Cs5AuBr4 in I4/mmm, (110) surface, 14.4 Å film; MACE-MPA-0 (machine-learned potential); surface energy 0.09 J/m²
Li2TlCl3 (lithium thallium chloride) in Immm, #71, (010)-oriented surface, 7.7 Å slab; DFT-PBEsol; surface energy 0.16 J/m²
IrB in Cmcm, (100) surface, 4.0 Å film; DFT-r2SCAN; surface energy 2.61 J/m²
Ca2AsH in P4/nmm, #129, (001)-oriented surface, 8.1 Å slab; r²SCAN+rVV10; surface energy 0.71 J/m²
WPtNi2 in I-4m2, (100) surface, 3.6 Å film; DFT-PBEsol; surface energy 2.85 J/m²
Ti3Mo2Pt intermetallic in P4/mmm, #123, (110)-oriented surface, 8.9 Å slab; DFT-HSE06 (remark: doubtful: it includes the strain energy of another functional's geometry); surface energy 2.29 J/m²
KF in Pm-3m, (110) surface, 11.2 Å film; DFT-PBEsol; surface energy 0.32 J/m²
CoAl5 intermetallic in P-3m1, #164, (10-10)-oriented surface, 12.1 Å slab; optB88-vdW (remark: doubtful: it includes the strain energy of another functional's geometry); surface energy 1.18 J/m²
PdCrO4 (palladium chromium oxide) in I41md, #109, (110)-oriented surface, 6.7 Å slab; r²SCAN+rVV10 (remark: doubtful: it includes the strain energy of another functional's geometry); surface energy 1.17 J/m²
Co3B in Pnma, (100) surface, 12.7 Å film; DFT-PBEsol; surface energy 3.24 J/m²
Ga5P2As2Sb in C2, #5, (100)-oriented surface, 13.4 Å slab; DFT (LDA) (remark: doubtful: it includes the strain energy of another functional's geometry); surface energy 1.09 J/m²
NiAu3 intermetallic in P4/mmm, #123, (110)-oriented surface, 4.1 Å slab; HSE03 (remark: doubtful: it includes the strain energy of another functional's geometry); surface energy 0.76 J/m²
YAuCuIn intermetallic in F-43m, #216, (110)-oriented surface, 9.5 Å slab; DFT-HSE06 (remark: doubtful: it includes the strain energy of another functional's geometry); surface energy 1.20 J/m²
Ba2Sr3Pd intermetallic in Immm, #71, (100)-oriented surface, 6.6 Å slab; DFT-PBEsol; surface energy 0.50 J/m²
Na3Tl2Br5 in C2/m, (100) surface, 12.6 Å film; r²SCAN+SOC (remark: doubtful: it includes the strain energy of another functional's geometry); surface energy 0.21 J/m²
FeNi2 intermetallic in I41/amd, #141, (001)-oriented surface, 10.5 Å slab; MACE-MPA-0 (machine-learned potential); surface energy 2.92 J/m²
NaH (sodium hydride) in Fm-3m, #225, (001)-oriented surface, 14.3 Å slab; r²SCAN+D3(BJ) (remark: doubtful: it includes the strain energy of another functional's geometry); surface energy 0.36 J/m²
Al2V2O7 in C2/c, (001) surface, 4.8 Å film; DFT-PBEsol; surface energy 1.42 J/m²
Y2NiGe (yttrium nickel germanide) in P21/m, #11, (010)-oriented surface, 4.1 Å slab; DFT-PBEsol; surface energy 1.36 J/m²
InGa2Sn intermetallic in P4/nmm, #129, (100)-oriented surface, 9.8 Å slab; DFT-PBEsol; surface energy 0.47 J/m²
Hf3Rh2PdAl3 intermetallic in P-62m, #189, (10-10)-oriented surface, 6.2 Å slab; DFT-PBEsol; surface energy 2.29 J/m²
Y5RuAg4 in P4/mmm, (110) surface, 9.9 Å film; MACE-MPA-0 (machine-learned potential); surface energy 0.96 J/m²
half-Heusler ZrIrAs in F-43m, (110) surface, 12.9 Å film; DFT-HSE06 (remark: doubtful: it includes the strain energy of another functional's geometry); surface energy 1.87 J/m²
LaRu2Sb2 in I4/mmm, (101) surface, 4.1 Å film; N12 (remark: doubtful: it includes the strain energy of another functional's geometry); surface energy 1.26 J/m²